## (110) B1 NaI surface, 6.8 Å thick film
PBE+D3(BJ) results
E_vac − E_CBM: 2.43 eV
measured: NaI (Fm-3m): electron affinity 1.5 eV

## (11-20) In2GaSb3 surface [P3m1, trigonal], 4.5 Å thick film
PBEsol results
E_vac − E_CBM: 3.81 eV

## Ba4In2S5Te2 [P4/mbm], (100) surface, 4.2 Å film
PBE results
E_vac − E_CBM: 2.92 eV

## 3R-MoS2 [R3m, rhombohedral], 2D slab, 1 ML
r2SCAN results
E_vac − E_CBM: 4.20 eV
measured: MoS2 (P63/mmc): electron affinity 4 eV

## (10-10) R8 Ge surface, hydrogen-terminated film, 6.4 Å thick
PBEsol results
E_vac − E_CBM: 3.90 eV

## Ga2AlPSb2 [P3m1], (11-20) surface, 6.3 Å film
RPBE results
E_vac − E_CBM: 4.72 eV

## (110) HfZrO4 surface [I4_1/a, tetragonal], 5.4 Å thick film
HSE06@PBE results
E_vac − E_CBM: 1.90 eV

## GaAl2As3, (100) film, about 8 Å thick ({110} on the underlying cubic axes), with P for the outermost As
r2SCAN results
E_vac − E_CBM: 4.15 eV

## (10-11) α-Al2O3 surface, 9.9 Å thick film
PBE results
E_vac − E_CBM: 3.45 eV
measured: Al2O3 (phase not stated): electron affinity 1.92 eV

## SrMg2N2 [P-3m1], (11-20) surface, 7.3 Å film
r2SCAN results
E_vac − E_CBM: 2.41 eV

## Ga2O3, (100) slab, thickness ~12 Å, In replacing the outermost Ga atoms
HSE06@PBE results
E_vac − E_CBM: 4.19 eV

## Hg2SeTe [P3m1], (11-20) surface, 4.4 Å film
RPBE+D3(BJ) results
E_vac − E_CBM: 3.15 eV